{"compound": "AgTlO2", "space_group": "No. 166", "method": "r2SCAN", "quadrupole coupling size (O) [MHz]": 1.07, "highest NQR line (O) [MHz]": 0.320}
{"compound": "NaCo2(SeO4)2(OH)·H2O", "space_group": "No. 8", "method": "r²SCAN+U", "quadrupole coupling size (Co) [MHz]": 96.7, "highest NQR line (Co) [MHz]": 19.0}
{"compound": "VMgSi2O6", "space_group": "No. 15", "method": "r²SCAN+U", "quadrupole coupling size (V) [MHz]": 5.24, "highest NQR line (V) [MHz]": 1.12, "field gradient Vzz (Si) [×10²¹ V/m²]": -4.12, "field gradient's asymmetry (Si)": 0.39}
{"compound": "NiSr2O3Cl", "space_group": "No. 129", "method": "r²SCAN+U", "quadrupole coupling size (Cl) [MHz]": 1.13, "highest NQR line (Cl) [MHz]": 0.566}
{"compound": "Zn2Zr", "space_group": "No. 191", "method": "r2SCAN", "quadrupole coupling size (Zn) [MHz]": 16.0, "highest NQR line (Zn) [MHz]": 4.80}
{"compound": "VKPS5", "space_group": "No. 12", "method": "r²SCAN+rVV10", "quadrupole coupling size (V) [MHz]": 6.28, "highest NQR line (V) [MHz]": 1.35, "field gradient Vzz (P) [×10²¹ V/m²]": -1.95, "field gradient's asymmetry (P)": 0.92}
{"compound": "Ga2ZnAuBa", "space_group": "No. 119", "method": "r2SCAN", "quadrupole coupling size (Zn) [MHz]": 2.92, "highest NQR line (Zn) [MHz]": 0.876, "field gradient Vzz (Ga) [×10²¹ V/m²]": 1.94, "field gradient's asymmetry (Ga)": 0.97, "quadrupole coupling size (Ga) [MHz]": 8.04, "highest NQR line (Ga) [MHz]": 4.61}
{"compound": "MnGdCsSe3", "space_group": "No. 63", "method": "r²SCAN+rVV10", "quadrupole coupling size (Gd) [MHz]": 198, "highest NQR line (Gd) [MHz]": 102, "field gradient Vzz (Mn) [×10²¹ V/m²]": -3.39, "field gradient's asymmetry (Mn)": 0.24, "quadrupole coupling size (Mn) [MHz]": 27.0, "highest NQR line (Mn) [MHz]": 8.02}